{"formula": "Fe4N3", "sg": "P-43m", "xc": "DFT-r2SCAN", "maximum atomic magnetic moment μ_max [μB]": 2.66, "J_s [T]": 0.00, "abs(P(E_F)) [%]": 0.00, "energy of the lowest non-ferromagnetic order relative to the ferromagnetic state [meV per magnetic atom]": -169.5}
{"formula": "BaNi3Se4", "sg": "P-1", "xc": "DFT-r2SCAN", "maximum atomic magnetic moment μ_max [μB]": 1.17, "J_s [T]": 0.03}